Computed values

Within r2SCAN, tetragonal Ta2Nb5W (I4/mmm) is found to have an atomic volume of 17.7 Å³/atom.